First-principles data

With HSE06 on r2SCAN geometries, we obtain for a Ga atom (neighbours O at 1.91, 1.95, 2.03 and 2.16 Å; nearest metal Ga at 2.86 Å; 2.02 Å from the defect) with the most spin in its sphere at an O vacancy (charge +1; the missing O was bonded to 2 Ga and 2 Zn; nearest metals Ga at 2.0 Å, Ga at 2.1 Å, Zn at 2.5 Å, Zn at 2.7 Å and Ga at 3.1 Å) in amorphous ternary oxide containing gallium and zinc in a mole ratio of 5 to 1 (remark: not checked against measurements; a learned potential made the glass; this method's Ga and In couplings were 30 to 70% too small in two measured radicals; the isotropic part lacks core polarization; this form is never the stable one in HSE06) an isotropic component of the ⁶⁹Ga hyperfine coupling tensor of 4117 MHz, a principal hyperfine parameter A$_{ii}$(⁶⁹Ga), smallest by absolute value of 4065 MHz, a gallium-69 principal hyperfine parameter A of intermediate magnitude of 4070 MHz and a largest-magnitude principal value of the ⁶⁹Ga hyperfine tensor of 4215 MHz.

With DFT-r2SCAN, we obtain for a Ga atom (neighbours O at 1.85, 1.88 and 1.90 Å; nearest metal Ga at 3.18 Å; 2.13 Å from the defect) with the most spin in its sphere at interstitial H (charge 0; as a hydroxyl; nearest metals Ga at 2.1 Å, Ga at 2.4 Å, In at 2.7 Å, Ga at 2.7 Å and Ga at 3.3 Å) in amorphous ternary oxide containing indium and gallium in a mole ratio of 1 to 5 (remark: not checked against measurements; a learned potential made the glass; this method's Ga and In couplings were 30 to 70% too small in two measured radicals; the isotropic part lacks core polarization; this form is never the stable one in HSE06) an isotropic component of the ⁶⁹Ga hyperfine coupling tensor of 2869 MHz, a principal hyperfine parameter A$_{ii}$(⁶⁹Ga), smallest by absolute value of 2790 MHz, a gallium-69 principal hyperfine parameter A of intermediate magnitude of 2792 MHz and a largest-magnitude principal value of the ⁶⁹Ga hyperfine tensor of 3025 MHz.

With DFT-r2SCAN, we obtain for a Ga atom (neighbours O at 1.84, 1.86, 1.88 and 1.91 Å; nearest metal Ga at 3.17 Å; 4.32 Å from the defect) at an O vacancy (charge +1; the missing O was bonded to 2 In and 1 Ga; nearest metals In at 1.9 Å, In at 2.0 Å, Ga at 2.3 Å, Ga at 3.6 Å and Ga at 3.6 Å) in amorphous In-Ga oxide (In:Ga = 1:1) (remark: not checked against measurements; a learned potential made the glass; this method's Ga and In couplings were 30 to 70% too small in two measured radicals; the isotropic part lacks core polarization; this form is never the stable one in HSE06) an isotropic component of the ⁶⁹Ga hyperfine coupling tensor of 109 MHz, a principal hyperfine parameter A$_{ii}$(⁶⁹Ga), smallest by absolute value of 106 MHz, a gallium-69 principal hyperfine parameter A of intermediate magnitude of 106 MHz and a largest-magnitude principal value of the ⁶⁹Ga hyperfine tensor of 116 MHz.

With DFT-r2SCAN, we obtain for a Ga atom (neighbours O at 1.83, 1.83 and 1.92 Å; nearest metal Ga at 2.61 Å; 4.38 Å from the defect) with the most spin in its sphere at an O vacancy holding one H (charge 0; as H on metal; the missing O was bonded to 3 Ga; nearest metals Ga at 1.8 Å, Ga at 1.9 Å, Ga at 2.3 Å, Zn at 3.1 Å and Zn at 3.2 Å) in amorphous ternary oxide containing gallium and zinc in a mole ratio of 1 to 1 (remark: not checked against measurements; a learned potential made the glass; this method's Ga and In couplings were 30 to 70% too small in two measured radicals; the isotropic part lacks core polarization; this form is never the stable one in HSE06) an isotropic component of the ⁶⁹Ga hyperfine coupling tensor of 1594 MHz, a principal hyperfine parameter A$_{ii}$(⁶⁹Ga), smallest by absolute value of 1528 MHz, a gallium-69 principal hyperfine parameter A of intermediate magnitude of 1532 MHz and a largest-magnitude principal value of the ⁶⁹Ga hyperfine tensor of 1722 MHz.

Calculations on a Ga atom (neighbours O at 1.80, 1.83, 1.86 and 1.93 Å; nearest metal Zn at 3.02 Å; 3.93 Å from the defect) at an O vacancy (charge +1; the missing O was bonded to 1 Ga and 3 Zn; nearest metals Zn at 1.7 Å, Zn at 1.7 Å, Zn at 2.5 Å, Ga at 2.8 Å and Zn at 3.1 Å) in amorphous phase of In-Ga-Zn-O with 1:3:6 cation stoichiometry with DFT-r2SCAN (remark: not checked against measurements; a learned potential made the glass; this method's Ga and In couplings were 30 to 70% too small in two measured radicals; the isotropic part lacks core polarization; this form is never the stable one in HSE06) yield an isotropic component of the ⁶⁹Ga hyperfine coupling tensor of 47.6 MHz, a principal hyperfine parameter A$_{ii}$(⁶⁹Ga), smallest by absolute value of 46.2 MHz, a gallium-69 principal hyperfine parameter A of intermediate magnitude of 46.4 MHz and a largest-magnitude principal value of the ⁶⁹Ga hyperfine tensor of 50.3 MHz.

With DFT-r2SCAN, we obtain for a Ga atom (neighbours O at 1.82, 1.83, 1.87 and 1.88 Å; nearest metal Ga at 2.99 Å; 4.13 Å from the defect) at an O vacancy holding one H (charge 0; as H on metal; the missing O was bonded to 3 Ga; nearest metals Ga at 1.2 Å, Ga at 1.8 Å, Ga at 2.5 Å, Ga at 3.1 Å and Ga at 3.2 Å) in amorphous Ga$_{2}$O$_{3}$ (remark: not checked against measurements; a learned potential made the glass; this method's Ga and In couplings were 30 to 70% too small in two measured radicals; the isotropic part lacks core polarization; this form is never the stable one in HSE06) an isotropic component of the ⁶⁹Ga hyperfine coupling tensor of 43.9 MHz, a principal hyperfine parameter A$_{ii}$(⁶⁹Ga), smallest by absolute value of 41.9 MHz, a gallium-69 principal hyperfine parameter A of intermediate magnitude of 42.7 MHz and a largest-magnitude principal value of the ⁶⁹Ga hyperfine tensor of 47.0 MHz.

With HSE06 on r2SCAN geometries, we obtain for a Ga atom (neighbours O at 1.93, 1.94, 1.99 and 2.09 Å; nearest metal Zn at 2.90 Å; 1.97 Å from the defect) with the most spin in its sphere at an O vacancy (charge +1; the missing O was bonded to 1 In, 1 Ga and 1 Zn; nearest metals Ga at 2.0 Å, Zn at 2.0 Å, In at 2.9 Å, Ga at 3.1 Å and Ga at 3.2 Å) in amorphous phase of In-Ga-Zn-O with 1:2:1 cation stoichiometry (remark: not checked against measurements; a learned potential made the glass; this method's Ga and In couplings were 30 to 70% too small in two measured radicals; the isotropic part lacks core polarization; this form is never the stable one in HSE06) an isotropic component of the ⁶⁹Ga hyperfine coupling tensor of 1868 MHz, a principal hyperfine parameter A$_{ii}$(⁶⁹Ga), smallest by absolute value of 1799 MHz, a gallium-69 principal hyperfine parameter A of intermediate magnitude of 1800 MHz and a largest-magnitude principal value of the ⁶⁹Ga hyperfine tensor of 2004 MHz.

Calculations on a Ga atom (neighbours O at 1.84, 1.85 and 1.86 Å; nearest metal Zn at 3.15 Å; 1.89 Å from the defect) with the most spin in its sphere at an O vacancy (charge +1; the missing O was bonded to 2 In and 1 Ga; nearest metals Ga at 1.9 Å, In at 1.9 Å, In at 2.5 Å, Zn at 3.2 Å and In at 3.5 Å) in amorphous InGaZnO4 of low density (5.53 g/cm³) with DFT-r2SCAN (remark: not checked against measurements; a learned potential made the glass; this method's Ga and In couplings were 30 to 70% too small in two measured radicals; the isotropic part lacks core polarization; this form is never the stable one in HSE06) yield an isotropic component of the ⁶⁹Ga hyperfine coupling tensor of 1019 MHz, a principal hyperfine parameter A$_{ii}$(⁶⁹Ga), smallest by absolute value of 968 MHz, a gallium-69 principal hyperfine parameter A of intermediate magnitude of 974 MHz and a largest-magnitude principal value of the ⁶⁹Ga hyperfine tensor of 1116 MHz.

With DFT-r2SCAN, we obtain for a Ga atom (neighbours O at 1.89, 1.91 and 1.93 Å; nearest metal Zn at 2.81 Å; 2.07 Å from the defect) with the most spin in its sphere at an O vacancy holding one H (charge 0; as H on metal; the missing O was bonded to 2 Ga and 1 Zn; nearest metals Ga at 1.7 Å, Ga at 2.1 Å, Zn at 2.2 Å, Ga at 3.1 Å and Ga at 3.3 Å) in amorphous ternary oxide containing gallium and zinc in a mole ratio of 2 to 1 (remark: not checked against measurements; a learned potential made the glass; it may ionize in a larger cell; this method's Ga and In couplings were 30 to 70% too small in two measured radicals; the isotropic part lacks core polarization; this form is never the stable one in HSE06) an isotropic component of the ⁶⁹Ga hyperfine coupling tensor of 3325 MHz, a principal hyperfine parameter A$_{ii}$(⁶⁹Ga), smallest by absolute value of 3265 MHz, a gallium-69 principal hyperfine parameter A of intermediate magnitude of 3266 MHz and a largest-magnitude principal value of the ⁶⁹Ga hyperfine tensor of 3446 MHz.

Calculations on a Ga atom (neighbours O at 1.82, 1.84, 1.86 and 1.88 Å; nearest metal Zn at 2.80 Å; 2.32 Å from the defect) at an O vacancy (charge +1; the missing O was bonded to 1 Ga and 3 Zn; nearest metals Zn at 1.4 Å, Zn at 2.1 Å, Zn at 2.2 Å, Ga at 2.3 Å and Zn at 3.4 Å) in amorphous ternary oxide containing gallium and zinc in a mole ratio of 1 to 5 with LAK on r2SCAN geometries (remark: not checked against measurements; a learned potential made the glass; the isotropic part lacks core polarization; this form is never the stable one in HSE06) yield an isotropic component of the ⁶⁹Ga hyperfine coupling tensor of -44.6 MHz, a principal hyperfine parameter A$_{ii}$(⁶⁹Ga), smallest by absolute value of -43.0 MHz, a gallium-69 principal hyperfine parameter A of intermediate magnitude of -45.2 MHz and a largest-magnitude principal value of the ⁶⁹Ga hyperfine tensor of -45.5 MHz.

With HSE06 on r2SCAN geometries, we obtain for a Ga atom (neighbours O at 1.79, 1.82 and 1.84 Å; nearest metal Ga at 2.90 Å; 2.04 Å from the defect) at an O vacancy (charge +1; the missing O was bonded to 2 Ga and 1 Zn; nearest metals Ga at 1.6 Å, Ga at 2.0 Å, Zn at 2.3 Å, Zn at 3.5 Å and Ga at 3.6 Å) in amorphous In-Ga-Zn oxide (In:Ga:Zn = 1:1:2) (remark: not checked against measurements; a learned potential made the glass; this method's Ga and In couplings were 30 to 70% too small in two measured radicals; the isotropic part lacks core polarization; this form is never the stable one in HSE06) an isotropic component of the ⁶⁹Ga hyperfine coupling tensor of 187 MHz, a principal hyperfine parameter A$_{ii}$(⁶⁹Ga), smallest by absolute value of 159 MHz, a gallium-69 principal hyperfine parameter A of intermediate magnitude of 160 MHz and a largest-magnitude principal value of the ⁶⁹Ga hyperfine tensor of 241 MHz.

With LAK on r2SCAN geometries, we obtain for a Ga atom (neighbours O at 1.82, 1.84 and 1.86 Å; nearest metal Ga at 2.94 Å; 1.88 Å from the defect) with the most spin in its sphere at an O vacancy (charge +1; the missing O was bonded to 1 In and 1 Ga; nearest metals Ga at 1.9 Å, In at 1.9 Å, Ga at 2.7 Å, Zn at 3.0 Å and Ga at 3.6 Å) in amorphous phase of In-Ga-Zn-O with 1:4:1 cation stoichiometry (remark: not checked against measurements; a learned potential made the glass; the isotropic part lacks core polarization; this form is never the stable one in HSE06) an isotropic component of the ⁶⁹Ga hyperfine coupling tensor of 1305 MHz, a principal hyperfine parameter A$_{ii}$(⁶⁹Ga), smallest by absolute value of 1239 MHz, a gallium-69 principal hyperfine parameter A of intermediate magnitude of 1241 MHz and a largest-magnitude principal value of the ⁶⁹Ga hyperfine tensor of 1435 MHz.

Calculations on the metal with the most spin at an O vacancy (charge +1) in amorphous ternary oxide containing indium and gallium in a mole ratio of 3 to 1 with DFT-r2SCAN (remark: not checked against measurements; a learned potential made the glass; this method's Ga and In couplings were 30 to 70% too small in two measured radicals; the isotropic part lacks core polarization; such forms are almost never the stable ones; some sites may ionize in a larger cell) yield an isotropic ⁶⁹Ga hyperfine coupling (mean over 9 sites where that is Ga) of 1560 MHz, an isotropic ⁶⁹Ga hyperfine coupling (lowest of 9 sites where that is Ga) of 991 MHz, an isotropic ⁶⁹Ga hyperfine coupling (highest of 9 sites where that is Ga) of 2249 MHz and a scatter (1σ) of the isotropic ⁶⁹Ga hyperfine coupling (over 9 sites where that is Ga) of 446 MHz.

With DFT-r2SCAN, we obtain for the metal with the most spin at an O vacancy (charge +1) in amorphous phase of In-Ga-Zn-O with 4:2:3 cation stoichiometry (remark: not checked against measurements; a learned potential made the glass; this method's Ga and In couplings were 30 to 70% too small in two measured radicals; the isotropic part lacks core polarization; such forms are almost never the stable ones; some sites may ionize in a larger cell) an isotropic ⁶⁹Ga hyperfine coupling (mean over 8 sites where that is Ga) of 1729 MHz, an isotropic ⁶⁹Ga hyperfine coupling (lowest of 8 sites where that is Ga) of 577 MHz, an isotropic ⁶⁹Ga hyperfine coupling (highest of 8 sites where that is Ga) of 2804 MHz and a scatter (1σ) of the isotropic ⁶⁹Ga hyperfine coupling (over 8 sites where that is Ga) of 744 MHz.

With HSE06 on r2SCAN geometries, we obtain for a Ga atom (neighbours O at 1.79, 1.80 and 1.82 Å; nearest metal In at 2.96 Å; 1.85 Å from the defect) at an O vacancy (charge +1; the missing O was bonded to 2 In and 1 Ga; nearest metals Ga at 1.8 Å, In at 2.1 Å, In at 2.4 Å, In at 2.8 Å and Ga at 3.4 Å) in amorphous phase of In-Ga-Zn-O with 2:1:1 cation stoichiometry (remark: not checked against measurements; a learned potential made the glass; this method's Ga and In couplings were 30 to 70% too small in two measured radicals; the isotropic part lacks core polarization; this form is never the stable one in HSE06) an isotropic component of the ⁶⁹Ga hyperfine coupling tensor of 279 MHz, a principal hyperfine parameter A$_{ii}$(⁶⁹Ga), smallest by absolute value of 239 MHz, a gallium-69 principal hyperfine parameter A of intermediate magnitude of 242 MHz and a largest-magnitude principal value of the ⁶⁹Ga hyperfine tensor of 356 MHz.